CaAu2Bi [Amm2] was studied in r2SCAN, where its electrons per atom (filled shells, Au 5d) equals 9.8, its band centre from the Fermi level (filled shells, Au 5d) equals -4.71 eV, its electrons per atom (filled shells, Bi 6s) equals 1.9, its band centre from the Fermi level (filled shells, Bi 6s) equals -11.07 eV, its electrons per atom (filled shells, Bi 6p) equals 3.6 and its band centre from the Fermi level (filled shells, Bi 6p) equals -3.07 eV.